First-principles data

- TlHf4S8 (space group R-3m), neutral S vacancy, S-rich: r2SCAN+rVV10 formation energy E_f 4.26 eV
- Ca2V2O7 (space group P-1, #2): G0W0 from r2SCAN calculated lowest direct G₀W₀ quasiparticle gap including SOC 5.21 eV, calculated Eg,dir − Eg (G0W0+SOC) 0.04 eV
- Sc6Te2Se (space group C2/m, #12): r2SCAN meta-GGA V/N 22.8 Å3/atom
- V2Co (space group I4/mmm, #139): r2SCAN meta-GGA largest atomic magnetic moment 1.49 μB, magnetisation μ0M 0.46 T, magnitude of the spin polarisation of the Fermi-level density of states 58 %, magnetic energy difference ΔE = E_other − EFM (lowest-energy other order) 37 meV per magnetic atom
- Ga2AlAsTe3 (space group P2221, #17): r2SCAN meta-GGA mass per unit volume 5.11 g/cc, E_compound − E_competing phases 29 meV per atom, cohesive energy Ec 3.15 eV atom⁻¹
- Cu2ZnSiTe3S (space group Cm, #8): HSE06 hybrid DFT calculated bandgap energy 1.12 eV
- L21 Ni2NbSn(3 3 1) slab, NSP calculation: DFT-LDA E_vac − EF 4.80 eV
- Sc31RhAg32 (space group Im-3m, #229): r2SCAN meta-GGA net magnetic moment μ 0.00 μ_B/atom
- SrGeSe2 (space group P21/c, #14): HSE06 hybrid DFT calculated minimum direct band gap 2.02 eV, calculated SOC-corrected band gap 2.01 eV
- DyHf4Ru5 (space group R-3m, #166): r2SCAN meta-GGA formation energy -0.77 eV atom⁻¹
- MnGa2Se4 (space group I-4): r2SCAN meta-GGA net magnetic moment μ 0.00 μ_B/atom
- Na2Cu4S3 (space group C2/m, #12), neutral copper-site vacancy, copper-rich environment: r2SCAN meta-GGA formation energy E_f -0.59 eV